Relaxed structures from a DFT study of In on Hf's site next to Mg on Hf's site in HfO2 (P21/c)

They can include metastable forms and reference structures, such as a clean host or a free molecule. Learned potentials proposed many of the starting structures, and made any amorphous part.

A periodic cell (Hf46InMgO96, charge -1), relaxed in HSE06:
144
Lattice="-4.2463 10.3485 -5.2284 4.2463 10.3485 5.2284 11.134 -5.1742 -5.2284" pbc="T T T"
Hf 7.775 7.538 -8.919
O 6.156 6.472 -8.046
O 6.632 3.877 -7.78
O 6.688 9.091 -7.743
O 3.405 6.872 -7.053
O 8.517 1.738 -7.025
O 8.503 6.928 -7.01
Hf -0.017 7.966 -6.755
Hf 5.097 2.799 -6.75
Hf 5.15 7.953 -6.729
In 7.287 5.332 -6.381
Hf 7.355 0.221 -6.311
Hf 2.235 5.389 -6.314
Hf 2.21 10.549 -6.304
Hf 7.321 10.546 -6.307
O 9.069 -0.879 -6.024
O 3.924 4.286 -6.013
O -1.227 9.419 -5.984
O 3.881 9.423 -6.005
O 9.064 9.493 -6.031
O 9.061 4.364 -5.868
O 10.914 -3.852 -5.374
O 5.756 1.294 -5.357
O 10.915 11.692 -5.351
O 10.895 1.344 -5.336
O 0.652 6.498 -5.343
O 5.808 6.48 -5.341
O 10.88 6.502 -5.313
O 0.632 11.683 -5.338
O 5.759 11.695 -5.338
O 6.207 9.074 -5.167
O 6.221 3.784 -5.094
O 1.098 9.015 -5.095
O 8.087 11.254 -4.451
O 8.089 0.872 -4.44
O 2.978 6.068 -4.431
O -2.161 11.236 -4.442
O 2.964 11.25 -4.439
Hf 9.801 -0.228 -4.133
Hf 4.741 5.019 -4.135
Hf -0.464 10.134 -4.125
Hf 4.677 10.112 -4.146
Hf 9.77 10.12 -4.139
Hf 9.794 15.306 -4.147
Hf 9.841 4.932 -4.037
Mg 6.825 7.748 -3.755
Hf 6.892 2.348 -3.707
Hf 12.036 2.355 -3.69
Hf 1.771 7.54 -3.69
Hf 12.061 7.556 -3.709
Hf 1.775 12.722 -3.696
Hf 6.889 12.724 -3.707
Hf 12.014 12.728 -3.699
O 8.018 6.083 -3.561
O 8.6 -1.687 -3.394
O 8.633 3.414 -3.395
O 3.498 3.483 -3.411
O 3.46 8.649 -3.396
O 8.628 8.688 -3.367
O -1.637 13.807 -3.406
O 8.577 13.834 -3.401
O 3.445 13.893 -3.381
O -1.682 8.697 -3.337
O 5.322 1.234 -2.735
O 10.459 1.245 -2.721
O 0.184 6.446 -2.717
O 10.551 6.436 -2.719
O 0.205 11.608 -2.719
O 5.316 11.626 -2.741
O 10.467 11.585 -2.734
O 5.328 16.782 -2.744
O 5.326 6.416 -2.637
O 5.789 -1.272 -2.496
O 0.7 3.926 -2.504
O 5.813 3.878 -2.503
O 10.926 3.916 -2.481
O 0.656 9.096 -2.472
O 5.767 9.118 -2.497
O 10.975 9.079 -2.48
O 0.672 14.269 -2.5
O 5.798 14.271 -2.501
O 7.938 6.5 -2.168
O 2.558 17.155 -1.886
O 2.536 1.68 -1.842
O 7.645 1.666 -1.825
O 12.776 1.709 -1.822
O 2.512 6.877 -1.814
O 12.822 6.877 -1.822
O 7.657 12.013 -1.84
O 2.525 12.054 -1.829
Hf 9.414 8.01 -1.593
Hf -0.867 2.806 -1.529
Hf 4.219 2.794 -1.544
Hf 9.338 2.779 -1.512
Hf -0.927 8.025 -1.478
Hf 4.252 7.959 -1.548
Hf -0.92 13.138 -1.516
Hf 4.236 13.164 -1.53
Hf 1.333 0.206 -1.093
Hf 6.404 5.34 -1.118
Hf 1.327 5.397 -1.088
Hf 11.609 5.409 -1.08
Hf 6.448 10.545 -1.113
Hf 1.337 10.566 -1.077
Hf 1.327 15.729 -1.08
O 8.122 4.213 -0.758
O 3.042 4.283 -0.788
O 13.298 4.285 -0.795
O 8.11 9.335 -0.766
O 3.04 9.466 -0.792
O 3.032 14.623 -0.764
O 4.885 6.487 -0.086
O 10.025 6.513 -0.14
O 4.9 11.673 -0.134
O 0.242 3.842 0.115
O 5.373 3.859 0.104
O 10.478 3.864 0.116
O 5.358 9.006 0.112
O 10.493 9.023 0.106
O 0.24 14.195 0.125
O 5.365 14.19 0.111
O 0.24 19.369 0.104
O 0.254 9.024 0.154
O 7.298 6.209 0.59
O 2.077 6.046 0.8
O 12.333 6.066 0.784
O 2.1 11.246 0.783
O 7.224 11.23 0.762
O 2.104 16.439 0.785
Hf 3.784 4.951 1.096
Hf 8.92 4.976 1.054
Hf 3.8 10.128 1.076
Hf 8.912 10.11 1.079
Hf 3.803 15.319 1.089
Hf 6.021 7.542 1.512
Hf 11.155 7.552 1.532
Hf 6.049 12.723 1.507
O 2.606 8.647 1.819
O 2.622 13.836 1.829
O 7.698 8.678 1.865
O 4.453 6.431 2.499
O 4.468 11.608 2.477
O 4.928 9.085 2.723
Hf 3.353 7.971 3.699

A periodic cell (Hf46InMgO96, charge -3), relaxed in HSE06:
144
Lattice="-4.2463 10.3485 -5.2284 4.2463 10.3485 5.2284 11.134 -5.1742 -5.2284" pbc="T T T"
In 7.789 2.454 -8.893
Hf 7.77 7.503 -8.892
O 6.097 6.543 -8.072
O 6.62 3.993 -7.736
O 6.679 9.117 -7.726
O 8.499 6.895 -7.063
O 8.563 1.678 -6.978
O 3.378 6.891 -7.037
Hf 5.164 2.845 -6.768
Hf 5.156 7.916 -6.752
Hf -0.019 7.975 -6.756
Hf 7.346 0.231 -6.326
Mg 7.412 5.323 -6.259
Hf 2.213 5.391 -6.305
Hf 2.232 10.554 -6.31
Hf 7.337 10.562 -6.314
O 9.05 -0.906 -6.01
O 3.905 4.296 -6.027
O 9.115 4.273 -5.997
O -1.186 9.475 -6.038
O 3.937 9.46 -6.02
O 9.043 9.475 -6.024
O 10.909 -3.854 -5.376
O 10.829 11.634 -5.413
O 0.662 11.692 -5.35
O 5.767 1.307 -5.342
O 10.907 1.326 -5.328
O 0.632 6.509 -5.345
O 5.722 6.516 -5.313
O 10.91 6.5 -5.341
O 5.761 11.676 -5.344
O 6.203 3.788 -5.087
O 1.127 9.013 -5.115
O 6.263 9.021 -5.117
O -2.158 11.22 -4.45
O 8.074 0.863 -4.412
O 2.946 6.044 -4.426
O 8.103 6.061 -4.37
O 2.957 11.214 -4.417
O 8.076 11.23 -4.428
Hf 4.717 4.975 -4.182
Hf 9.756 4.957 -4.175
Hf 9.794 -0.23 -4.131
Hf -0.446 10.129 -4.137
Hf 4.681 10.119 -4.149
Hf 9.823 10.161 -4.137
Hf 9.814 15.317 -4.114
Hf 6.89 2.37 -3.715
Hf 12.024 2.376 -3.701
Hf 1.77 7.538 -3.692
Hf 6.92 7.513 -3.74
Hf 12.021 7.542 -3.704
Hf 1.765 12.722 -3.695
Hf 6.908 12.721 -3.692
O 8.579 -1.681 -3.397
O 8.609 3.446 -3.4
O 3.493 3.472 -3.411
O -1.53 8.642 -3.401
O 3.497 8.625 -3.414
O 8.624 8.655 -3.41
O -1.644 13.822 -3.419
O 3.487 13.808 -3.421
O 8.575 13.841 -3.409
O 5.327 1.257 -2.732
O 10.443 1.264 -2.728
O 0.23 6.403 -2.728
O 5.338 6.43 -2.718
O 10.466 6.44 -2.724
O 0.205 11.598 -2.73
O 5.322 11.608 -2.734
O 10.408 11.589 -2.696
O 5.318 16.781 -2.733
O 5.794 -1.251 -2.497
O 0.683 3.902 -2.486
O 5.811 3.923 -2.49
O 10.924 3.915 -2.496
O 0.737 9.093 -2.487
O 5.803 9.106 -2.503
O 10.951 9.088 -2.497
O 0.67 14.258 -2.503
O 5.789 14.274 -2.497
O 2.528 1.71 -1.824
O 7.638 1.712 -1.798
O 12.757 1.715 -1.82
O 2.53 6.88 -1.807
O 7.634 6.906 -1.796
O 12.784 6.868 -1.822
O 2.522 12.056 -1.819
O 7.639 12.073 -1.813
O 2.514 17.231 -1.825
Hf -0.887 2.798 -1.519
Hf 4.237 2.809 -1.537
Hf 9.358 2.801 -1.53
Hf -0.9 7.999 -1.505
Hf 4.248 7.977 -1.536
Hf 9.361 7.98 -1.54
Hf -0.966 13.118 -1.533
Hf 4.231 13.152 -1.527
Hf 1.33 0.205 -1.091
Hf 1.329 5.385 -1.08
Hf 6.461 5.397 -1.093
Hf 11.585 5.388 -1.09
Hf 1.333 10.557 -1.081
Hf 6.472 10.577 -1.1
Hf 1.308 15.741 -1.075
O 3.052 4.296 -0.795
O 8.174 4.303 -0.802
O 13.276 4.283 -0.796
O 3.071 9.48 -0.804
O 8.176 9.477 -0.8
O 3.043 14.637 -0.811
O 4.893 6.509 -0.118
O 9.996 6.497 -0.121
O 4.897 11.682 -0.123
O 0.235 3.839 0.122
O 5.367 3.849 0.117
O 10.478 3.838 0.117
O 0.3 9.016 0.128
O 5.375 9.015 0.109
O 10.48 9.001 0.115
O 0.229 14.181 0.124
O 5.353 14.193 0.117
O 0.214 19.39 0.059
O 7.201 6.044 0.801
O 2.087 6.056 0.8
O 12.306 6.053 0.79
O 2.098 11.233 0.795
O 7.204 11.223 0.799
O 2.062 16.36 0.774
Hf 3.793 4.95 1.096
Hf 8.922 4.961 1.084
Hf 3.802 10.13 1.081
Hf 8.927 10.136 1.079
Hf 3.755 15.323 1.083
Hf 6.019 7.543 1.524
Hf 11.152 7.547 1.53
Hf 6.03 12.734 1.528
O 2.615 8.641 1.813
O 7.737 8.634 1.808
O 2.615 13.799 1.82
O 4.451 6.433 2.479
O 4.462 11.597 2.486
O 4.934 9.086 2.71
Hf 3.349 7.977 3.712

A periodic cell (Hf46InMgO96, charge -1), relaxed in DD-r2SCAN (22% exact exchange):
144
Lattice="-4.2408 10.328 -5.2028 4.2408 10.328 5.2028 11.0645 -5.164 -5.2028" pbc="T T T"
Hf 7.706 7.525 -8.873
O 6.096 6.455 -7.995
O 6.58 3.873 -7.743
O 6.636 9.075 -7.707
O 8.437 1.754 -6.971
O 3.353 6.878 -7
O 8.426 6.929 -6.957
Hf 5.053 2.791 -6.716
Hf -0.037 7.949 -6.72
Hf 5.104 7.935 -6.692
Hf 7.297 0.218 -6.279
In 7.229 5.323 -6.347
Hf 2.202 5.377 -6.283
Hf 2.177 10.527 -6.272
Hf 7.264 10.523 -6.276
O 9.019 -0.856 -6.011
O 3.898 4.296 -6
O -1.23 9.417 -5.967
O 3.856 9.424 -5.991
O 9.016 9.497 -6.021
O 9.003 4.37 -5.851
O 10.835 -3.842 -5.339
O 5.704 1.295 -5.325
O 10.817 1.344 -5.303
O 0.624 6.488 -5.31
O 5.758 6.472 -5.306
O 10.803 6.491 -5.281
O 0.604 11.662 -5.306
O 5.707 11.674 -5.306
O 10.836 11.67 -5.318
O 6.183 3.78 -5.074
O 1.082 8.997 -5.073
O 6.166 9.054 -5.142
O 8.021 0.852 -4.4
O 2.934 6.039 -4.392
O -2.179 11.197 -4.402
O 2.922 11.212 -4.4
O 8.019 11.213 -4.412
Hf 9.74 -0.223 -4.111
Hf 4.703 5.013 -4.114
Hf -0.474 10.118 -4.103
Hf 4.643 10.094 -4.123
Hf 9.709 10.103 -4.119
Hf 9.733 15.279 -4.124
Hf 9.779 4.927 -4.02
Hf 6.844 2.348 -3.689
Hf 11.962 2.355 -3.67
Hf 1.746 7.529 -3.67
Hf 11.987 7.544 -3.69
Mg 6.78 7.73 -3.738
Hf 1.75 12.701 -3.677
Hf 6.84 12.701 -3.688
Hf 11.939 12.707 -3.678
O 7.949 6.052 -3.536
O 8.559 -1.702 -3.394
O 8.591 3.393 -3.394
O 3.48 3.46 -3.408
O 3.442 8.616 -3.394
O 8.586 8.649 -3.372
O -1.629 13.759 -3.404
O 8.537 13.787 -3.402
O 3.425 13.854 -3.376
O -1.675 8.664 -3.333
O 5.279 1.231 -2.716
O 10.391 1.241 -2.702
O 0.165 6.433 -2.696
O 10.481 6.421 -2.702
O 0.187 11.584 -2.699
O 5.273 11.602 -2.722
O 10.397 11.561 -2.714
O 5.286 16.748 -2.725
O 5.282 6.402 -2.622
O 5.758 -1.266 -2.487
O 0.693 3.922 -2.494
O 5.779 3.873 -2.494
O 10.869 3.911 -2.474
O 0.65 9.08 -2.464
O 5.737 9.1 -2.488
O 10.915 9.064 -2.473
O 0.664 14.243 -2.49
O 5.767 14.245 -2.493
O 7.875 6.504 -2.152
O 2.526 17.137 -1.86
O 2.502 1.694 -1.815
O 7.587 1.682 -1.801
O 12.69 1.728 -1.794
O 2.479 6.883 -1.786
O 12.736 6.885 -1.793
O 2.492 12.049 -1.802
O 7.6 12.006 -1.815
Hf 9.362 7.991 -1.587
Hf -0.868 2.798 -1.52
Hf 4.193 2.787 -1.534
Hf 9.288 2.771 -1.504
Hf 4.226 7.942 -1.539
Hf -0.928 8.007 -1.469
Hf -0.922 13.108 -1.506
Hf 4.21 13.136 -1.52
Hf 1.318 0.204 -1.086
Hf 6.367 5.329 -1.114
Hf 1.313 5.384 -1.08
Hf 11.544 5.395 -1.074
Hf 1.324 10.542 -1.071
Hf 6.408 10.522 -1.106
Hf 1.312 15.695 -1.073
O 8.089 4.222 -0.77
O 3.034 4.293 -0.798
O 13.243 4.298 -0.808
O 8.073 9.328 -0.774
O 3.034 9.466 -0.803
O 3.024 14.612 -0.772
O 4.852 6.477 -0.081
O 9.967 6.504 -0.136
O 4.866 11.652 -0.126
O 0.244 3.832 0.112
O 5.35 3.849 0.102
O 10.431 3.855 0.112
O 0.256 9.006 0.149
O 5.335 8.987 0.11
O 10.445 9.005 0.102
O 0.243 14.165 0.121
O 5.343 14.162 0.107
O 0.242 19.329 0.102
O 7.254 6.189 0.599
O 2.052 6.015 0.816
O 12.257 6.035 0.799
O 2.076 11.204 0.799
O 7.176 11.193 0.774
O 2.079 16.389 0.801
Hf 8.879 4.97 1.049
Hf 3.767 4.944 1.093
Hf 3.784 10.112 1.073
Hf 8.871 10.094 1.076
Hf 3.787 15.292 1.087
Hf 5.991 7.531 1.507
Hf 11.101 7.541 1.525
Hf 6.019 12.701 1.501
O 2.61 8.611 1.795
O 7.674 8.649 1.846
O 2.626 13.789 1.805
O 4.429 6.417 2.493
O 4.444 11.584 2.473
O 4.914 9.07 2.708
Hf 3.345 7.953 3.684

A periodic cell (Hf46InMgO96, charge -3), relaxed in DD-r2SCAN (22% exact exchange):
144
Lattice="-4.2408 10.328 -5.2028 4.2408 10.328 5.2028 11.0645 -5.164 -5.2028" pbc="T T T"
Hf 7.704 7.49 -8.846
O 6.04 6.524 -8.022
O 6.574 3.983 -7.704
O 6.63 9.1 -7.694
O 3.327 6.898 -6.985
O 8.421 6.9 -7.006
O 8.481 1.699 -6.925
Hf 5.122 2.837 -6.734
Hf 5.111 7.9 -6.717
Hf -0.037 7.957 -6.721
Hf 7.289 0.229 -6.295
Hf 2.182 5.377 -6.273
Hf 2.199 10.532 -6.279
Hf 7.281 10.539 -6.283
Mg 7.353 5.311 -6.228
O 9.003 -0.881 -6
O 3.881 4.306 -6.015
O 9.066 4.29 -5.986
O -1.183 9.477 -6.026
O 3.913 9.462 -6.007
O 8.996 9.478 -6.013
O 10.758 11.619 -5.375
O 10.833 -3.844 -5.343
O 5.716 1.309 -5.31
O 10.831 1.326 -5.297
O 0.607 6.499 -5.312
O 5.674 6.507 -5.284
O 10.834 6.49 -5.308
O 0.635 11.671 -5.318
O 5.711 11.657 -5.312
O 6.168 3.783 -5.069
O 1.113 8.994 -5.094
O 6.222 9.003 -5.097
O 8.007 0.842 -4.373
O 2.908 6.014 -4.387
O -2.174 11.179 -4.41
O 2.915 11.174 -4.378
O 8.009 11.188 -4.388
O 8.03 6.024 -4.324
Hf 4.684 4.968 -4.161
Hf 9.696 4.951 -4.154
Hf 9.735 -0.224 -4.11
Hf -0.456 10.111 -4.115
Hf 4.647 10.103 -4.127
Hf 9.763 10.144 -4.115
Hf 9.758 15.289 -4.093
Hf 6.844 2.37 -3.697
Hf 11.952 2.375 -3.682
Hf 1.748 7.526 -3.674
Hf 6.871 7.503 -3.72
Hf 11.949 7.531 -3.685
Hf 1.743 12.7 -3.676
Hf 6.862 12.7 -3.673
In 11.963 12.777 -3.648
O 8.541 -1.696 -3.399
O 3.479 3.448 -3.411
O 8.573 3.417 -3.402
O -1.52 8.602 -3.404
O 3.482 8.59 -3.413
O 8.585 8.617 -3.411
O -1.631 13.772 -3.418
O 3.474 13.761 -3.421
O 8.538 13.793 -3.411
O 5.286 1.253 -2.713
O 10.379 1.259 -2.709
O 0.214 6.391 -2.707
O 5.296 6.415 -2.699
O 10.399 6.425 -2.706
O 0.189 11.574 -2.709
O 5.282 11.584 -2.714
O 10.345 11.563 -2.679
O 5.278 16.746 -2.712
O 5.764 -1.246 -2.489
O 0.677 3.898 -2.478
O 5.781 3.917 -2.483
O 10.869 3.91 -2.488
O 0.73 9.079 -2.48
O 5.774 9.09 -2.496
O 10.895 9.073 -2.49
O 0.666 14.234 -2.493
O 5.76 14.248 -2.489
O 2.496 1.728 -1.797
O 7.58 1.73 -1.771
O 12.676 1.733 -1.791
O 2.499 6.886 -1.78
O 7.575 6.915 -1.767
O 12.701 6.876 -1.794
O 2.49 12.053 -1.791
O 7.584 12.069 -1.786
O 2.483 17.218 -1.797
Hf -0.885 2.79 -1.511
Hf 4.213 2.801 -1.528
Hf 9.309 2.793 -1.521
Hf -0.903 7.982 -1.499
Hf 4.223 7.959 -1.527
Hf 9.311 7.961 -1.531
Hf -0.964 13.088 -1.523
Hf 4.207 13.124 -1.518
Hf 1.319 0.202 -1.085
Hf 1.316 5.372 -1.073
Hf 6.424 5.384 -1.088
Hf 11.523 5.375 -1.084
Hf 1.321 10.534 -1.075
Hf 6.435 10.554 -1.094
Hf 1.297 15.708 -1.067
O 3.047 4.308 -0.806
O 8.146 4.316 -0.816
O 13.223 4.296 -0.81
O 3.066 9.481 -0.816
O 8.148 9.479 -0.813
O 3.04 14.63 -0.824
O 4.862 6.498 -0.111
O 9.94 6.488 -0.114
O 4.866 11.662 -0.116
O 0.24 3.829 0.118
O 5.347 3.84 0.112
O 10.433 3.83 0.112
O 0.303 8.996 0.122
O 5.356 8.996 0.103
O 10.435 8.983 0.109
O 0.233 14.151 0.118
O 5.333 14.164 0.113
O 0.221 19.351 0.055
O 2.064 6.025 0.816
O 7.154 6.012 0.816
O 12.235 6.022 0.804
O 2.075 11.192 0.81
O 7.156 11.182 0.813
O 2.039 16.309 0.792
Hf 3.779 4.943 1.093
Hf 8.882 4.955 1.081
Hf 3.788 10.114 1.077
Hf 8.888 10.12 1.075
Hf 3.741 15.296 1.08
Hf 5.992 7.532 1.517
Hf 11.1 7.536 1.523
Hf 6.003 12.712 1.521
O 2.622 8.605 1.787
O 7.718 8.597 1.782
O 2.622 13.752 1.793
O 4.43 6.419 2.475
O 4.44 11.573 2.48
O 4.924 9.072 2.692
Hf 3.346 7.96 3.695

A periodic cell (Hf46InMgO96, charge -1), relaxed in r2SCAN:
144
Lattice="-4.2421 10.3633 -5.2226 4.2421 10.3633 5.2226 11.0983 -5.1817 -5.2226" pbc="T T T"
Hf 7.737 7.547 -8.909
O 6.119 6.476 -8.027
O 6.609 3.883 -7.772
O 6.667 9.106 -7.735
O 8.47 1.761 -6.995
O 3.372 6.903 -7.024
O 8.459 6.959 -6.982
Hf 5.075 2.805 -6.74
Hf -0.025 7.981 -6.744
Hf 5.127 7.968 -6.716
In 7.254 5.345 -6.368
Hf 7.323 0.225 -6.305
Hf 2.214 5.4 -6.309
Hf 2.189 10.568 -6.298
Hf 7.289 10.564 -6.302
O 9.048 -0.858 -6.037
O 3.915 4.312 -6.026
O -1.223 9.452 -5.994
O 3.872 9.458 -6.017
O 9.045 9.531 -6.047
O 9.039 4.384 -5.874
O 10.865 -3.854 -5.361
O 5.722 1.301 -5.347
O 10.848 1.349 -5.326
O 0.63 6.511 -5.333
O 5.771 6.5 -5.323
O 10.834 6.514 -5.303
O 0.61 11.703 -5.328
O 5.724 11.715 -5.329
O 10.867 11.712 -5.341
O 6.192 9.087 -5.16
O 6.207 3.793 -5.09
O 1.096 9.027 -5.09
O 8.047 0.854 -4.414
O 2.948 6.057 -4.406
O -2.176 11.234 -4.415
O 2.936 11.25 -4.414
O 8.045 11.25 -4.426
Hf 9.771 -0.229 -4.126
Hf 4.72 5.025 -4.125
Hf -0.467 10.148 -4.117
Hf 4.661 10.125 -4.138
Hf 9.74 10.133 -4.133
Hf 9.763 15.326 -4.139
Hf 9.811 4.939 -4.031
Mg 6.799 7.751 -3.75
Hf 6.864 2.35 -3.704
Hf 11.995 2.357 -3.686
Hf 1.754 7.55 -3.686
Hf 12.02 7.566 -3.707
Hf 1.758 12.739 -3.692
Hf 6.859 12.739 -3.705
Hf 11.971 12.745 -3.694
O 7.968 6.063 -3.554
O 8.583 -1.71 -3.41
O 8.615 3.401 -3.41
O 3.492 3.471 -3.424
O 3.455 8.643 -3.41
O 8.612 8.678 -3.388
O -1.628 13.806 -3.421
O 8.56 13.833 -3.418
O 3.439 13.899 -3.394
O -1.674 8.692 -3.349
O 5.291 1.234 -2.728
O 10.416 1.244 -2.715
O 10.508 6.443 -2.714
O 0.166 6.454 -2.709
O 0.188 11.623 -2.712
O 5.285 11.639 -2.734
O 10.422 11.599 -2.727
O 5.298 16.804 -2.738
O 5.291 6.423 -2.633
O 5.778 -1.27 -2.495
O 0.703 3.936 -2.502
O 5.799 3.885 -2.501
O 10.903 3.925 -2.48
O 0.659 9.112 -2.471
O 5.758 9.13 -2.496
O 10.951 9.096 -2.48
O 0.674 14.293 -2.497
O 5.788 14.294 -2.5
O 7.895 6.535 -2.145
O 2.535 17.199 -1.863
O 2.511 1.701 -1.819
O 7.608 1.688 -1.804
O 12.723 1.736 -1.797
O 2.488 6.908 -1.79
O 12.77 6.91 -1.797
O 7.62 12.047 -1.82
O 2.502 12.092 -1.806
Hf 9.391 8.026 -1.591
Hf -0.865 2.813 -1.524
Hf 4.205 2.801 -1.538
Hf 9.313 2.786 -1.508
Hf -0.925 8.038 -1.473
Hf 4.239 7.974 -1.542
Hf -0.919 13.158 -1.51
Hf 4.224 13.186 -1.524
Hf 1.321 0.209 -1.092
Hf 6.379 5.35 -1.119
Hf 1.316 5.408 -1.087
Hf 11.572 5.419 -1.079
Hf 1.327 10.583 -1.077
Hf 6.422 10.563 -1.112
Hf 1.315 15.754 -1.079
O 8.108 4.237 -0.777
O 3.041 4.309 -0.804
O 13.274 4.314 -0.814
O 8.093 9.362 -0.782
O 3.041 9.5 -0.81
O 3.032 14.664 -0.78
O 4.859 6.5 -0.084
O 9.988 6.528 -0.138
O 4.874 11.693 -0.129
O 0.249 3.845 0.115
O 5.365 3.862 0.104
O 10.459 3.867 0.114
O 5.351 9.017 0.112
O 10.473 9.036 0.105
O 0.247 14.213 0.123
O 5.359 14.209 0.11
O 0.246 19.395 0.104
O 0.262 9.036 0.152
O 7.269 6.206 0.605
O 2.057 6.035 0.821
O 12.285 6.055 0.805
O 2.081 11.241 0.805
O 7.192 11.23 0.78
O 2.084 16.443 0.807
Hf 3.776 4.956 1.099
Hf 8.9 4.981 1.054
Hf 3.792 10.141 1.079
Hf 8.892 10.123 1.082
Hf 3.796 15.34 1.092
Hf 6.001 7.552 1.511
Hf 11.121 7.562 1.529
Hf 6.028 12.739 1.505
O 2.612 8.639 1.798
O 7.689 8.676 1.847
O 2.629 13.835 1.808
O 4.432 6.439 2.5
O 4.446 11.623 2.48
O 4.925 9.102 2.72
Hf 3.349 7.985 3.699

A periodic cell (Hf46InMgO96, charge -3), relaxed in r2SCAN:
144
Lattice="-4.2421 10.3633 -5.2226 4.2421 10.3633 5.2226 11.0983 -5.1817 -5.2226" pbc="T T T"
Hf 7.735 7.511 -8.881
O 6.064 6.545 -8.052
O 6.602 4 -7.729
O 6.661 9.132 -7.721
O 3.348 6.922 -7.009
O 8.453 6.923 -7.031
O 8.515 1.705 -6.948
Hf 5.144 2.85 -6.758
Hf 5.136 7.931 -6.741
Hf -0.025 7.989 -6.745
Hf 7.314 0.234 -6.319
Mg 7.375 5.334 -6.251
Hf 2.196 5.401 -6.299
Hf 2.214 10.572 -6.305
Hf 7.306 10.58 -6.309
O 9.032 -0.884 -6.025
O 3.899 4.322 -6.04
O 9.095 4.305 -6.01
O -1.179 9.509 -6.05
O 3.93 9.494 -6.033
O 9.025 9.512 -6.038
O 10.862 -3.855 -5.365
O 10.789 11.661 -5.396
O 5.734 1.315 -5.331
O 10.861 1.331 -5.319
O 0.615 6.522 -5.335
O 5.694 6.527 -5.307
O 10.865 6.513 -5.331
O 0.642 11.713 -5.34
O 5.729 11.697 -5.334
O 6.195 3.798 -5.087
O 1.128 9.024 -5.112
O 6.248 9.031 -5.114
O 8.034 0.845 -4.387
O 2.923 6.035 -4.401
O -2.171 11.216 -4.425
O 2.931 11.211 -4.392
O 8.036 11.225 -4.402
O 8.059 6.046 -4.341
Hf 4.703 4.981 -4.174
Hf 9.728 4.963 -4.167
Hf 9.766 -0.23 -4.124
Hf -0.447 10.142 -4.13
Hf 4.666 10.133 -4.142
Hf 9.794 10.173 -4.129
Hf 9.785 15.339 -4.108
Hf 6.864 2.373 -3.712
Hf 11.984 2.378 -3.698
Hf 1.756 7.547 -3.69
Hf 6.891 7.524 -3.735
Hf 11.981 7.552 -3.702
Hf 1.752 12.739 -3.692
Hf 6.882 12.738 -3.69
In 11.993 12.817 -3.665
O 8.564 -1.703 -3.415
O 8.595 3.429 -3.417
O 3.491 3.459 -3.427
O -1.516 8.633 -3.416
O 3.494 8.619 -3.429
O 8.608 8.647 -3.426
O -1.631 13.82 -3.434
O 3.486 13.808 -3.438
O 8.562 13.839 -3.427
O 5.299 1.257 -2.725
O 10.403 1.263 -2.721
O 0.216 6.411 -2.72
O 5.309 6.437 -2.712
O 10.424 6.447 -2.719
O 0.191 11.613 -2.722
O 5.294 11.622 -2.727
O 10.364 11.601 -2.688
O 5.291 16.802 -2.725
O 5.784 -1.249 -2.496
O 0.687 3.911 -2.485
O 5.802 3.932 -2.491
O 10.901 3.925 -2.497
O 0.741 9.11 -2.487
O 5.795 9.121 -2.503
O 10.928 9.105 -2.497
O 0.676 14.282 -2.501
O 5.781 14.298 -2.497
O 2.507 1.734 -1.801
O 7.602 1.737 -1.776
O 12.709 1.739 -1.796
O 2.509 6.909 -1.784
O 7.598 6.938 -1.772
O 12.734 6.9 -1.798
O 2.501 12.094 -1.796
O 7.604 12.111 -1.791
O 2.492 17.277 -1.801
Hf -0.883 2.805 -1.515
Hf 4.226 2.816 -1.532
Hf 9.334 2.807 -1.526
Hf -0.898 8.015 -1.501
Hf 4.237 7.991 -1.531
Hf 9.337 7.994 -1.535
Hf -0.964 13.138 -1.528
Hf 4.222 13.174 -1.523
Hf 1.321 0.208 -1.092
Hf 1.32 5.395 -1.079
Hf 6.439 5.408 -1.093
Hf 11.549 5.399 -1.091
Hf 1.324 10.575 -1.082
Hf 6.45 10.595 -1.1
Hf 1.301 15.765 -1.074
O 3.055 4.323 -0.812
O 8.164 4.331 -0.822
O 13.251 4.312 -0.816
O 3.073 9.514 -0.822
O 8.166 9.512 -0.819
O 3.048 14.68 -0.831
O 4.87 6.521 -0.114
O 9.959 6.512 -0.117
O 4.874 11.702 -0.118
O 0.244 3.842 0.121
O 10.46 3.842 0.114
O 5.363 3.853 0.114
O 0.308 9.026 0.125
O 5.371 9.026 0.106
O 10.462 9.014 0.112
O 0.237 14.199 0.12
O 5.35 14.211 0.115
O 0.22 19.421 0.055
O 2.069 6.045 0.822
O 7.17 6.032 0.821
O 12.261 6.043 0.81
O 2.08 11.229 0.816
O 7.173 11.22 0.819
O 2.046 16.359 0.796
Hf 3.788 4.955 1.099
Hf 8.903 4.967 1.086
Hf 3.797 10.143 1.083
Hf 8.908 10.15 1.082
Hf 3.751 15.342 1.085
Hf 6.001 7.553 1.521
Hf 11.121 7.557 1.527
Hf 6.013 12.751 1.525
O 2.623 8.633 1.792
O 7.731 8.627 1.787
O 2.625 13.796 1.798
O 4.432 6.44 2.483
O 4.443 11.611 2.488
O 4.935 9.103 2.704
Hf 3.348 7.992 3.709
